Computed values

compound & space group & system & functional & remark & shortest distance from Bi to its first shell of neighbours [Å] & longest distance from Bi to its first shell of neighbours [Å] \\
\hline
BiSe2 & C2/m & - & HSE06+D3 & - & 2.703 & 2.987 \\
Ga₄As₃Bi & P4̄3m & shear strain of +4.5% between the [001] and [110] directions & GGA-PBEsol & doubtful: the k-mesh, or the interpolation on it, may be too coarse & 2.629 & 2.668 \\
Bi2Te3 & C2/m & - & rev-vdW-DF2 & - & 2.981 & 3.391 \\